rev-vdW-DF2//r²SCAN+rVV10 gives the reaction N-H* + Ru(EtCp)2 → N-Ru(EtCp)* + EtCpH (Ru(EtCp)2 = bis(ethylcyclopentadienyl)ruthenium) at a full inhibitor layer of butanal (bound by butanal → C4H8O*; 0.9 per nm²) on amorphous Si3N4 film surface with NH2 and NH site densities of 4.3 and 4.3 nm⁻², respectively (A = 1.16 nm² per cell) (remark: not checked against measurements; its edge-sharing tetrahedra may be unusually reactive; one patch of a glass that a learned potential made; the slab has a lower form) a transition-state energy relative to the separated reactants of 1.53 eV, an activation energy Ea referenced to the adsorbed state of 2.48 eV, a ΔE‡ shift of the TS level by the inhibitor (inhibited − uninhibited, best site on each) of -0.10 eV, an energy of the adsorbed products relative to the separated reactants of 0.73 eV and an overall energy change of reaction from isolated reactants to isolated products of 1.78 eV.
HSE06-D3(BJ)//r²SCAN+rVV10 predicts that the reaction O-H* + BuCCH → O-(BuCCH·H)* (BuCCH = 1-hexyne) on amorphous Al2O3 with 7.2 OH per 100 Å² of surface (A = 1.11 nm² per cell) (remark: r2SCAN+rVV10 missed its lab check on barriers; one patch of a glass that a learned potential made; other bonds change too; the slab has a lower form) has a transition-state energy relative to the separated reactants of 0.58 eV.
HSE06-D3(BJ)//r²SCAN+rVV10 gives the reaction [C4H11O3P]* + Ru(tmm)(CO)3 → [C4H11O3P]Ru(tmm)(CO)2* + CO (Ru(tmm)(CO)3 = tricarbonyl(trimethylenemethane)ruthenium) at a full inhibitor layer of butylphosphonic acid (bound by BuPO3H2 + OH* → PC4H10O3* + H2O; 3.4 per nm²) on amorphous TiO2 with 4.1 OH per 100 Å² of surface (A = 1.46 nm² per cell) (remark: not checked against measurements; an unconfirmed saddle; one patch of a glass that a learned potential made) a transition-state energy relative to the separated reactants of 1.05 eV and an activation energy Ea referenced to the adsorbed state of 1.81 eV.
r²SCAN on r²SCAN+rVV10 geometries gives the reaction Si-CH3 + H2O → Si-OH + CH4 of one molecule with one Si-CH3 bond in organosilicate glass (SiCOH) with CH3/Si = 2/3 (Si27C18O45H54 model) (mean from a sample of 3 typical bonds) (remark: barely checked against measurements; the glass is a bond-switching model; probably about 0.2 eV too low, to judge by coupled cluster on molecules) a relative TS energy ΔETS (w.r.t. the gas-phase reactant and guest-free glass) of 1.91 eV and an activation energy Ea from the lowest-energy pre-reaction state at the bond of 2.18 eV.
rev-vdW-DF2//r²SCAN+rVV10 predicts that the reaction Mo(cht)(CO)3 → Mo(cht)(CO)2* + CO* (Mo(cht)(CO)3 = tricarbonyl(cycloheptatriene)molybdenum) at a full inhibitor layer of acetic acid (bound by AcOH → C2H3O2* + ½ H2; 5.6 per nm²), less one molecule per cell, on pristine TiN(100) (A = 1.78 nm² per cell) (remark: not checked against measurements; a higher saddle may lie on the way; from a constrained structure, not a true saddle; its electronic state is in doubt) has a transition-state energy relative to the separated reactants of 0.17 eV, an activation energy Ea referenced to the adsorbed state of 1.03 eV and a ΔE‡ shift of the TS level by the inhibitor (inhibited − uninhibited, best site on each) of 0.75 eV.
r²SCAN+rVV10 predicts that the reaction H2 → H* + H* (on the surface's metal atoms) on bare tetragonal W2N(001), of the β-Mo2N type (A = 1.46 nm² per cell) (remark: this method missed its lab check on barriers; the slab has a lower form) has a transition-state energy relative to the separated reactants of -0.80 eV.
PBE0-D3(BJ) on r²SCAN+rVV10 geometries predicts that the reaction Si-Si + HF → Si-F + H-Si of one molecule with one Si-Si bond in amorphous SiOₓ with x = 1.5 (modelled as Si44O66) (at one 2.33 Å bond picked as typical, with the attacked Si bonded to 1 O and 3 Si, and the leaving Si to 3 O and 1 Si at angles of 105°, 110° and 115° to the bond) (remark: barely checked against measurements; the glass is a bond-switching model; other bonds change too; probably about 0.2 eV too low, to judge by coupled cluster on molecules) has a relative TS energy ΔETS (w.r.t. the gas-phase reactant and guest-free glass) of 1.37 eV and an activation energy Ea from the lowest-energy pre-reaction state at the bond of 1.23 eV.
optB88-vdW//r²SCAN+rVV10 predicts that the reaction [C4H10O2Si]H* + MoCl5 → [C4H10O2Si]MoCl4* + HCl at a full inhibitor layer of butyltrihydroxysilane (bound by Si(nBu)(OH)3 + H* → SiC4H11O2* + H2O; 2.8 per nm²), less one molecule per cell, on amorphous SiO2 with 4.1 OH per 100 Å² of surface (A = 1.45 nm² per cell) (remark: not checked against measurements; an unconfirmed saddle; one patch of a glass that a learned potential made; the slab has a lower form) has a transition-state energy relative to the separated reactants of -0.40 eV and an activation energy Ea referenced to the adsorbed state of 1.14 eV.